Calculated properties

compound  space group  theory  result
ordered PbHf0.5Ti0.5O3  R3  r²SCAN  formation enthalpy -2.62 eV atom⁻¹
Ga4Si  I4/m  r²SCAN  calculated density 5.82 g cm⁻³; ΔE vs. competing phases 283 meV/atom; crystal binding energy relative to isolated atoms 2.92 eV atom⁻¹; total density of states (TDOS) at EF 0.38 per eV per atom